Computed values

[r²SCAN] OsPtBeSi [P2₁, no. 4]: G-modulus = 100 GPa, modulus of elasticity in tension = 263 GPa
[r²SCAN] LiAlH4 [Cmmm]: G-modulus = 31 GPa, modulus of elasticity in tension = 74 GPa
[r²SCAN] ScTa₂CN₂ [R3̄m, no. 166]: G-modulus = 170 GPa, modulus of elasticity in tension = 430 GPa
[r²SCAN] MgTi₄N₄ [I4/m, no. 87]: G-modulus = 148 GPa, modulus of elasticity in tension = 361 GPa
[r²SCAN] W2ReC3 [P-6m2]: G-modulus = 300 GPa, modulus of elasticity in tension = 726 GPa
[GGA-PBEsol] V₅Ge₃ [I4/mcm, no. 140]: G-modulus = 115 GPa, modulus of elasticity in tension = 287 GPa
[r²SCAN] KTaO₂F [P3₁21, no. 152]: G-modulus = 72 GPa, modulus of elasticity in tension = 185 GPa
[r²SCAN+rVV10] AgBi₄Cu₃O₄S₄ [P4̄2m, no. 111]: G-modulus = 31 GPa, modulus of elasticity in tension = 84 GPa